Simulation summary

At the GGA-PBEsol level, Rh<sub>2</sub>CuGe (P4/mmm, No. 123) shows an elastic Debye temperature of 364.4 K.
According to GGA-PBEsol, ordered In<sub>0.2</sub>Ga<sub>0.8</sub>Sb<sub>0.6</sub>P<sub>0.4</sub> (Imm2, No. 44) has a shear modulus (Hill average) of 33.65 GPa, a Young's modulus (Hill average) of 84.77 GPa, a highest zone-centre vibration of the computed cell of 345.6 cm⁻¹, an energy of mixing from InGa4Sb5 and InGa4P5 in the Imm2 structure of 45.83 meV/atom, a Poisson's ratio (Hill average) of 0.260 and a Vickers hardness (empirical estimate) of 5.081 GPa.
At the r2SCAN meta-GGA level, Sr<sub>2</sub>TaNbO<sub>7</sub> (Cm, No. 8) (-3% biaxial strain in the (001) plane) shows a volume of 17 Å³ per atom.
At the vdW-DF3-opt1 level, Y<sub>3</sub>Zr<sub>2</sub>TiN<sub>6</sub> (C2/m, No. 12) shows a formation energy of -2.0 eV per atom.
According to MS1, ReGa (P213) has a density of states within about 0.2 eV of the Fermi level of 0.787 states/eV per atom.
According to MS2, NbSnSeTe<sub>3</sub> (P3m1, No. 156) has a density of states within about 0.2 eV of the Fermi level of 0.790 states/eV per atom.
According to GGA-PBEsol, K<sub>2</sub>RbBiF<sub>6</sub> (R3, No. 146) (remark: doubtful) has a hole mass (harmonic mean over directions) of 5.243 m_e.
According to r2SCAN meta-GGA, ordered BaSrZn<sub>0.5</sub>Cd<sub>0.5</sub> (Amm2, No. 38) has a mean distance from Sr to its 9 nearest neighbours of 3.812 Å.